compound	method	remark	harmonic-oscillator adsorption free energy at 10 Pa, 200 °C [eV]	harmonic-oscillator adsorption free energy at 10 Pa, 300 °C [eV]	harmonic-oscillator adsorption free energy at 10 Pa, 400 °C [eV]
cyclo-C(CH2CH3)CH2CH2CH2CH2CH adsorbed on Mo(111)	r2SCAN+rVV10//rev-vdW-DF2	the same calculation in rev-vdW-DF2 missed its lab check on binding energies	-0.45	-0.15	0.14